First-principles data

F_O in a-InGaZnO4 (cooling rate 3 K/ps), fourfold-coordinated O site, originally 1.96 Å from Zn, 2.02 Å from Ga, 2.19 and 2.26 Å from two In / HISS (remark: a learned potential made the glass; not checked against measurements; one site in one model) / Fermi level, counted upwards from the conduction band minimum, at which the ion takes two electrons and parts into a neutral O vacancy and a distant ion (charge +1): 0.44 eV
F on O's site in amorphous In-Ga-Zn oxide (In:Ga:Zn = 2:1:1), at an O site originally bonded to Ga at 1.83 Å, Ga at 1.88 Å, In at 2.12 Å / DD-PBE0 (remark: a learned potential made the glass; not checked against measurements; one site in one model) / Fermi level, counted upwards from the conduction band minimum, at which the ion takes two electrons and parts into a neutral O vacancy and a distant ion (charge +1): 0.27 eV
substitutional chlorine impurity (Cl_O) in amorphous In-Ga-Zn-O of composition In:Ga:Zn = 1:3:2, first coordination shell of the O site before defect formation: Ga 1.85 Å, In 2.06 Å, In 2.12 Å, Zn 2.47 Å / DD-PBE0 (remark: a learned potential made the glass; not checked against measurements; one site in one model) / Fermi level, counted upwards from the conduction band minimum, at which the ion takes two electrons and parts into a neutral O vacancy and a distant ion (charge +1): -0.79 eV
F-for-O substitution in amorphous In-Ga oxide with 1 In to every 2 Ga, at an O site with original Ga–O bond lengths of 1.88, 1.91 and 1.95 Å / DFT (r2SCAN) (remark: a learned potential made the glass; not checked against measurements; one site in one model) / Fermi level, counted upwards from the conduction band minimum, at which the ion takes two electrons and parts into a neutral O vacancy and a distant ion (charge +1): 0.84 eV
F on O's site in amorphous In-Zn oxide (In:Zn = 2:1), at an O site originally bonded to In at 2.04 Å, In at 2.05 Å, In at 2.11 Å / hybrid DFT (HSE06) (remark: a learned potential made the glass; not checked against measurements; one site in one model) / Fermi level, counted upwards from the conduction band minimum, at which the ion takes two electrons and parts into a neutral O vacancy and a distant ion (charge +1): 0.43 eV